Calculated properties

[rVV10] ordered Sn0.5Si0.5O2 in Cmmm: compression modulus = 221 GPa
[GGA-PBE] PtSn2Zn in P-3m1: compression modulus = 72 GPa
[PET-OMat-S (machine-learned potential)] Cu9Ni in P-6m2: compression modulus = 149 GPa
[PET-OMAD-S (machine-learned potential)] As8Ge3K4Na4Si in C2: compression modulus = 23 GPa
[GGA-PBE] Ag4Mg3Sc in Im-3m: compression modulus = 66 GPa
[MACE-MPA-0 (machine-learned potential)] CoNi4Si10 in Immm: compression modulus = 176 GPa
[SevenNet-0 (machine-learned potential)] HfZrTi2Si8 in Cm: compression modulus = 130 GPa
[MACE-MPA-0+D3(BJ) (machine-learned potential)] Na2NbO6Ta in R3: compression modulus = 82 GPa
[GGA-PBE] WGeSi in I4mm: compression modulus = 195 GPa
[PET-OMat-S (machine-learned potential)] AlFe4GaO8 in F-43m: compression modulus = 144 GPa
[MACE-MPA-0 (machine-learned potential)] CdFe4Hf2MgRe4 in P1: compression modulus = 169 GPa
[GGA-PBEsol] alpha-cristobalite aluminum orthophosphate: compression modulus = 11 GPa [lab value: AlPO4 (berlinite, P3121): bulk modulus = 36 GPa (single crystal, isothermal, pressure derivative assumed 4, static compression)]
[PET-OMAD-S (machine-learned potential)] Pb6S3SeTe2 in C2/m: compression modulus = 47 GPa
[MACE-MPA-0 (machine-learned potential)] ordered AlAs0.5Sb0.5 in P3m1: compression modulus = 61 GPa
[PET-OMat-S (machine-learned potential)] BaHfTe3 in Pnma: compression modulus = 42 GPa
[PET-OMat-S (machine-learned potential)] IrSi2Ti in P2_1/m: compression modulus = 165 GPa